DFT results

near-interface Si dangling bond with two O and one Si back-bonds at SiO2 on Si(110), 1.4 Å into the amorphous SiO2 from interface 1, total charge 0, reaction: Si-H + HF → Si-F + H2 by HISS + transition-state theory with a kT/h prefactor (remark: one path at one site in one model; the products have a lower arrangement; not checked against measurements) => log10 of the backward rate constant in s⁻¹, including ZPE correction, at 125 °C -15.2, log10 of the backward rate constant in s⁻¹, including ZPE correction, at 400 °C -3.5